First-principles data

DFT-r2SCAN predicts that BaCaS<sub>2</sub> [P6<sub>3</sub>/mmc] has a lowest ω<sub>opt</sub>(Γ) (< 0 if imaginary) of 60.20 cm⁻¹, an average electronic part of the relative permittivity of 4.619, a polarization-averaged long-wavelength refractive index of 2.149 and an optical birefringence (extraordinary minus ordinary) of 0.076.
r2SCAN+D4 gives BaMgC<sub>2</sub>O<sub>6</sub> [R-3] a lowest ω<sub>opt</sub>(Γ) (< 0 if imaginary) of 59.02 cm⁻¹, an average electronic part of the relative permittivity of 2.704, a polarization-averaged long-wavelength refractive index of 1.644 and an optical birefringence (extraordinary minus ordinary) of -0.175. As measured, BaMgC2O6 (norsethite, R32) has a refractive index of 1.687 (powder, at 589 nm, in the basal plane, second of two ordinary indices reported).
vdW-DF3-opt1 gives Cu<sub>2</sub>AlBSe<sub>4</sub> [I-4] a lowest ω<sub>opt</sub>(Γ) (< 0 if imaginary) of 62.95 cm⁻¹.
r2SCAN+rVV10 predicts that Ge<sub>2</sub>S<sub>3</sub>Te [Pmn2<sub>1</sub>] has a lowest ω<sub>opt</sub>(Γ) (< 0 if imaginary) of 11.99 cm⁻¹.
PET-MAD-S 1.6 (machine-learned potential) gives Fr2AgGaF6 [Fm-3m] a lowest ω<sub>opt</sub>(Γ) (< 0 if imaginary) of -38.55 cm⁻¹.
SevenNet-l3i5 (machine-learned potential) gives D03 Mn<sub>3</sub>Ga [Fm-3m] (remark: not the ground state) a lowest ω<sub>opt</sub>(Γ) (< 0 if imaginary) of 87.06 cm⁻¹.
N12 predicts that CaRu<sub>2</sub>Ge<sub>2</sub> [I4/mmm] has a lowest ω<sub>opt</sub>(Γ) (< 0 if imaginary) of 140.2 cm⁻¹.
DFT-PBEsol predicts that B<sub>2</sub>PSb [R3m] (+2% axial strain in the [11-20] direction) (remark: doubtful: differences from other cells or methods may come from unequal k-meshes, smearings or other settings) has a lowest ω<sub>opt</sub>(Γ) (< 0 if imaginary) of 81.77 cm⁻¹.
SevenNet-0 (machine-learned potential) gives KSrNb2O6 [P4/mmm] a lowest ω<sub>opt</sub>(Γ) (< 0 if imaginary) of 81.81 cm⁻¹.
DFT (LDA) gives BaSrSn [F-43m] a lowest ω<sub>opt</sub>(Γ) (< 0 if imaginary) of 95.09 cm⁻¹.
r2SCAN+D3(BJ) predicts that As<sub>4</sub>Se<sub>5</sub> [P2<sub>1</sub>/m] (pressure: 6 GPa) has a lowest ω<sub>opt</sub>(Γ) (< 0 if imaginary) of 21.32 cm⁻¹.
MACE-MPA-0 (machine-learned potential) predicts that LiNi<sub>2</sub>Au<sub>9</sub> [P-3m1] has a lowest ω<sub>opt</sub>(Γ) (< 0 if imaginary) of 35.36 cm⁻¹.
r2SCAN+rVV10 gives SnO (tin(II) oxide) [Pmn2<sub>1</sub>] ((001) in-plane biaxial strain of -2%) a lowest ω<sub>opt</sub>(Γ) (< 0 if imaginary) of 101.4 cm⁻¹.
rVV10 gives Sn<sub>4</sub>SSe<sub>7</sub> [P3m1] (using the Pt<sub>4</sub>SSe<sub>7</sub> cell parameters) a lowest ω<sub>opt</sub>(Γ) (< 0 if imaginary) of 33.72 cm⁻¹.
PET-OMat-S+D3(BJ) (machine-learned potential) gives AuGaTe<sub>2</sub> [P1] a lowest ω<sub>opt</sub>(Γ) (< 0 if imaginary) of 26.33 cm⁻¹.
DFT-r2SCAN predicts that NaHClBr [Cm] ((100) in-plane biaxial strain of +0.75%) has a lowest ω<sub>opt</sub>(Γ) (< 0 if imaginary) of 71.60 cm⁻¹, an average electronic part of the relative permittivity of 2.438 and a polarization-averaged long-wavelength refractive index of 1.561.
N12 predicts that In3BN3P [P3m1] (+2% biaxial strain in the (11-20) plane, other dimensions held) has a lowest ω<sub>opt</sub>(Γ) (< 0 if imaginary) of 62.52 cm⁻¹.
DFT-PBEsol predicts that Mo<sub>3</sub>WN<sub>2</sub> [Pmm2] (+2% [001] uniaxial strain, lateral dimensions fixed) has a lowest ω<sub>opt</sub>(Γ) (< 0 if imaginary) of 128.0 cm⁻¹.
rVV10 gives SnS<sub>2</sub> (stannic sulfide) [R-3m] ((0001) in-plane biaxial strain of -0.8%) a lowest ω<sub>opt</sub>(Γ) (< 0 if imaginary) of 24.40 cm⁻¹.
DFT-r2SCAN gives In<sub>2</sub>GaAlSb<sub>4</sub> [R3m] a lowest ω<sub>opt</sub>(Γ) (< 0 if imaginary) of 31.06 cm⁻¹, an average κ<sub>L</sub> at 300 K of 14.41 W/m·K, a basal-plane (⊥ c) lattice thermal conductivity at T = 300 K of 15.75 W/m·K, a κ<sub>ph</sub> ∥ c at 300 K of 11.72 W/m·K and an orientation-averaged phonon thermal conductivity at 300 K for isotopically pure material of 14.56 W/m·K.
MACE-MPA-0 (machine-learned potential) predicts that GaAsO3 [R3m] has a lowest ω<sub>opt</sub>(Γ) (< 0 if imaginary) of 180.1 cm⁻¹.
PET-MAD-S 1.6 (machine-learned potential) gives ZrNbN<sub>2</sub> [Pmmn] a lowest ω<sub>opt</sub>(Γ) (< 0 if imaginary) of -199.5 cm⁻¹.
DFT-r2SCAN predicts that NaGeCl<sub>3</sub> [R3c] ((0001) in-plane biaxial strain of +1.5%) has a lowest ω<sub>opt</sub>(Γ) (< 0 if imaginary) of 38.50 cm⁻¹, an average electronic part of the relative permittivity of 2.657, a polarization-averaged long-wavelength refractive index of 1.630 and an optical birefringence (extraordinary minus ordinary) of -0.036.
MACE-MPA-0 (machine-learned potential) predicts that LiRhNiIn [F-43m] has a lowest ω<sub>opt</sub>(Γ) (< 0 if imaginary) of 139.4 cm⁻¹.